{"compound": "pristine Ru(0001)", "system": "reaction Ru(EtCp)2 → C14H17Ru* + H* (by C-H scission; Ru(EtCp)2 = bis(ethylcyclopentadienyl)ruthenium) at a full inhibitor layer of diethyl sulfide (bound by Et2S → C2H5S* + C2H5*; 2.5 per nm²), less one molecule per cell,, 1.57 nm² cell", "method": "r²SCAN+rVV10", "remark": "an unconfirmed saddle; the inhibitors move aside, over an unknown barrier", "Bader charge of the reacting Ru atom at the transition state [e]": 0.11, "Bader charge of the reacting C atom at the transition state [e]": -0.27, "Bader charge of the reacting H atom at the transition state [e]": -0.01}